First-principles data

Within LAK on r2SCAN geometries, an O atom (neighbours Zn at 2.02 Å (which has 4 O), Zn at 2.03 Å (4 O), Zn at 2.10 Å (4 O), Zn at 2.14 Å (4 O), Zn at 2.29 Å (5 O); H at 2.13 Å; 2.13 Å from the defect) at interstitial H (charge 0; as H on metal; nearest metals Zn at 1.7 Å, Zn at 2.0 Å, Zn at 2.0 Å, Zn at 2.7 Å and Zn at 3.1 Å) in amorphous InZnO_x (In/Zn = 1/3) (remark: a learned potential made the glass; the structure isn't a minimum in HSE06; this form is never the stable one in HSE06) is found to have an isotropic ¹⁷O hyperfine coupling of -50.0 MHz, a principal ¹⁷O hyperfine value (smallest in size) of -21.0 MHz, a principal ¹⁷O hyperfine value (middle in size) of -21.0 MHz and a principal ¹⁷O hyperfine value (largest in size) of -107 MHz.